Calculated properties

crystal & system & theory & remark & result \\
\hline
amorphous SiO₂ with a methylated surface, used as a model of SiOCH, having 2.8 Si-CH₃ and 1.4 OH per square nanometer & reaction C3H9Si* + H2 → C3H10Si + H* at a full inhibitor layer of (dimethylamino)trimethylsilane (bound by SiMe3(NMe2) + H* → SiC3H9* + C2H7N; 0.7 per nm²), in-plane cell area 1.45 nm², pressure of the gas 10 Pa & transition-state theory on ωB97M-V//r2SCAN+rVV10 & r2SCAN+rVV10 missed its lab check on layers' densities and losses; one patch of a glass that a learned potential made; the slab may have a lower form & log10 of the net rate per site in s⁻¹, ignoring competing reactions (150 °C) -29.8; log10 of the net rate per site in s⁻¹, ignoring competing reactions (250 °C) -23.6; log10 of the net rate per site in s⁻¹, ignoring competing reactions (350 °C) -19.4; log10 of the net rate per site in s⁻¹, ignoring competing reactions (450 °C) -16.3 \\
clean (111) facet of Cu & reaction [Cl]* + Ru(EtCp)2 → EtCp* + [Cl]Ru(EtCp) (Ru(EtCp)2 = bis(ethylcyclopentadienyl)ruthenium) at a full inhibitor layer of trichloro(propyl)silane (bound by Si(nPr)Cl3 → SiC3H7Cl2* + Cl*; 2.0 per nm²), less one molecule per cell,, in-plane cell area 1.48 nm², pressure of the gas 10 Pa & transition-state theory on rev-vdW-DF2//r2SCAN+rVV10 & not checked against measurements; a lower path may exist; from a constrained structure, not a true saddle; the products lie above the transition state; with estimated vibrations & log10 of the net rate per site in s⁻¹, ignoring competing reactions (150 °C) -19.2; log10 of the net rate per site in s⁻¹, ignoring competing reactions (250 °C) -15.1; log10 of the net rate per site in s⁻¹, ignoring competing reactions (350 °C) -12.4 \\
amorphous HfO₂ with 6.7 OH/nm² & reaction O-H* + HfCp(NMe2)3 → O-Hf(C5H5)(NMe2)2* + HNMe2 (HfCp(NMe2)3 = (cyclopentadienyl)tris(dimethylamido)hafnium) at a full inhibitor layer of hexanethiol (bound by HexSH + OH* → C6H13S* + H2O; 4.2 per nm²), less one molecule per cell,, in-plane cell area 1.19 nm², pressure of the gas 10 Pa & transition-state theory on r2SCAN+rVV10 & not checked against measurements; a surface atom is drawn up, over an unknown barrier; an unconfirmed saddle; one patch of a glass that a learned potential made; with estimated vibrations & log10 of the net rate per site in s⁻¹, ignoring competing reactions (150 °C) -19.8; log10 of the net rate per site in s⁻¹, ignoring competing reactions (250 °C) -17.4; log10 of the net rate per site in s⁻¹, ignoring competing reactions (350 °C) -15.8 \\
clean (0001) facet of Ru & reaction [C5HF6O2]* + Hf(NMe2)4 → NMe2* + [C5HF6O2]Hf(NMe2)3* (Hf(NMe2)4 = tetrakis(dimethylamido)hafnium) at a full inhibitor layer of hexafluoroacetylacetone (enol) (bound by Hhfac → C5HO2F6* + ½ H2; 2.5 per nm²), in-plane cell area 1.57 nm², pressure of the gas 10 Pa & transition-state theory on rev-vdW-DF2//r2SCAN+rVV10 & not checked against measurements; from a constrained structure, not a true saddle; the final products' energy is unknown; with estimated vibrations & log10 of the net rate per site in s⁻¹, ignoring competing reactions (150 °C) -34.5; log10 of the net rate per site in s⁻¹, ignoring competing reactions (250 °C) -29.2; log10 of the net rate per site in s⁻¹, ignoring competing reactions (350 °C) -25.6 \\
(0001) surface of β-Si₃N₄ with 6.0 OH and 6.0 NH groups per square nanometre & reaction O-H* + hexyne → O-(hexyne·H)* (hexyne = 3-hexyne), in-plane cell area 1.50 nm², pressure of the gas 10 Pa & transition-state theory on HSE06-D3(BJ)//r2SCAN+rVV10 & r2SCAN+rVV10 missed its lab check on sticking probabilities; the slab has a lower form & log10 of the net rate per site in s⁻¹, ignoring competing reactions (150 °C) -15.4; log10 of the net rate per site in s⁻¹, ignoring competing reactions (250 °C) -12.5; log10 of the net rate per site in s⁻¹, ignoring competing reactions (350 °C) -10.5; log10 of the net rate per site in s⁻¹, ignoring competing reactions (450 °C) -9.0 \\
pristine TiN(100) & reaction Ru(EtCp)2 → C14H17Ru* + H* (by C-H scission, on the surface's metal atoms; Ru(EtCp)2 = bis(ethylcyclopentadienyl)ruthenium) at a full inhibitor layer of ethanol (bound by EtOH → C2H5O* + ½ H2; 6.7 per nm²), in-plane cell area 1.78 nm², pressure of the gas 10 Pa & transition-state theory on r2SCAN+rVV10 & not checked against measurements; assumes that the H is carried off; no saddle was found; other bonds change too; the products lie above the transition state; with estimated vibrations & log10 of the net rate per site in s⁻¹, ignoring competing reactions (150 °C) -20.4; log10 of the net rate per site in s⁻¹, ignoring competing reactions (250 °C) -16.7; log10 of the net rate per site in s⁻¹, ignoring competing reactions (350 °C) -14.1 \\
bare W(110) & reaction Hf(NMe2)4 → C8H23HfN4* + H* (by C-H scission; Hf(NMe2)4 = tetrakis(dimethylamido)hafnium) at a full inhibitor layer of HCOOH (bound by HCOOH → CHO2* + ½ H2; 7.4 per nm²), 1.48 nm² cell, gas at 10 Pa & transition-state theory on r2SCAN+rVV10 & not checked against measurements; assumes that the H is carried off; the inhibitors move aside, over an unknown barrier; with estimated vibrations & log10 of the net rate per site in s⁻¹, ignoring competing reactions (150 °C) -5.9; log10 of the net rate per site in s⁻¹, ignoring competing reactions (250 °C) -6.1; log10 of the net rate per site in s⁻¹, ignoring competing reactions (350 °C) -6.2 \\
bare Mo(110) & reaction MoCl5 → MoCl4* + Cl* at a full inhibitor layer of pyridine (bound by pyridine → C5H4N* + ½ H2; 4.6 per nm²), 1.54 nm² cell, gas at 10 Pa & transition-state theory on rev-vdW-DF2//r2SCAN+rVV10 & not checked against measurements; each molecule is taken to wait as the bound ion; other bonds change too; the adsorbed precursor is ionized, so this holds only at about one per cell; the product can fall back, so it assumes a further step that takes 1 s; with estimated vibrations & log10 of the net rate per site in s⁻¹, ignoring competing reactions (250 °C) -4.4; log10 of the net rate per site in s⁻¹, ignoring competing reactions (400 °C) -3.7; log10 of the net rate per site in s⁻¹, ignoring competing reactions (550 °C) -4.6 \\
amorphous Al₂O₃ with 7.2 OH/nm² & reaction O-H* + MoCl5 → O-MoCl4* + HCl at a full inhibitor layer of butylsilane (bound by SiH3(nBu) + H* → SiC4H11* + H2; 2.7 per nm²), less one molecule per cell,, in-plane cell area 1.11 nm², pressure of the gas 10 Pa & transition-state theory on optB88-vdW//r2SCAN+rVV10 & not checked against measurements; one patch of a glass that a learned potential made; the slab has a lower form; with estimated vibrations & log10 of the net rate per site in s⁻¹, ignoring competing reactions (250 °C) 2.1; log10 of the net rate per site in s⁻¹, ignoring competing reactions (400 °C) 1.4; log10 of the net rate per site in s⁻¹, ignoring competing reactions (550 °C) 1.0 \\
amorphous Ta2O5 with 4.7 OH per nm² & reaction MoCl5 → MoCl4* + Cl* at a full inhibitor layer of (dimethylamino)trimethylsilane (bound by SiMe3(NMe2) + H* → SiC3H9* + C2H7N; 3.9 per nm²), less one molecule per cell,, 1.27 nm² cell, gas at 10 Pa & transition-state theory on optB88-vdW//r2SCAN+rVV10 & not checked against measurements; a higher saddle may lie on the way; a product has no bond to the surface, and might desorb; an unconfirmed saddle; one patch of a glass that a learned potential made; the product can fall back, so it assumes a further step that takes 1 s; the slab has a lower form; with estimated vibrations & log10 of the net rate per site in s⁻¹, ignoring competing reactions (250 °C) -2.5; log10 of the net rate per site in s⁻¹, ignoring competing reactions (400 °C) -4.7; log10 of the net rate per site in s⁻¹, ignoring competing reactions (550 °C) -6.2 \\